Formula & Symmetry & System & Method & Remark & Result \\
\hline
TaNi3 & Pmmn & -1.5% biaxial strain in the (001) plane & r²SCAN & - & maximum first-shell Ta–neighbour separation r$_{max}$ 2.633 Å; strain perpendicular to the (001) plane 1.409 % \\
RhCo2Ni8 & C2/m & - & r²SCAN & - & calculated band gap 0.00 eV \\
KOsAlH6 & P312 & - & GGA-PBEsol & - & C33 62.27 GPa; C44 7.28 GPa; ν (Hill average) 0.317 \\
V$_2$Ir$_3$Cd & P4/mmm, tetragonal & - & PBEsol+DMFT & - & largest paramagnetic-state d-shell local moment at long times 0.341 Bohr magnetons; maximum equal-time d-shell moment 1.833 Bohr magnetons; quasiparticle mass enhancement 1.259 \\
Li$_9$Mg$_2$CdO$_3$ & P$\bar{3}$m1, trigonal & - & HSE & - & density of states within about 0.4 eV of the Fermi energy 0.346 states/eV per atom \\
YHfFe$_2$CGe$_2$ & Cm, monoclinic & - & mBEEF & doubtful: it includes the strain energy of another functional's geometry & formation energy -0.48 eV/atom \\
Rb$_3$TaS$_4$ & I$\bar{4}$3m, cubic & - & SCAN & - & directional harmonic mean hole mass ⟨1/m$_h$*⟩⁻¹ 1.611 m0 \\
NaReF$_6$ & Fm$\bar{3}$m, cubic & - & SCAN+rVV10 & - & spin polarisation of the electronic states near the Fermi level 100 %; largest local magnetic moment (spin contribution) 1.631 Bohr magnetons \\
Li2BaSiO4 & I-42m & - & MACE-MPA-0 (machine-learned potential) & without LO-TO splitting & top zone-centre optical mode 828 cm-1 \\
TaMo$_3$Se$_8$ & P$\bar{6}$m2, hexagonal & +0.8% biaxial strain parallel to (0001) & rev-vdW-DF2 & - & average volume per atom 21.2 Å^3/atom \\
MgPd$_4$O$_8$ & R$\bar{3}$m, rhombohedral & under +2.4% shear between [11$\bar{2}$0] and [1$\bar{1}$00] & HSE03+SOC & doubtful & calculated minimum direct band gap 0.911 eV \\
VMnCo$_6$ & P$\bar{6}$m2, hexagonal & - & GGA-PBEsol & - & average volume per atom 10.1 Å^3/atom \\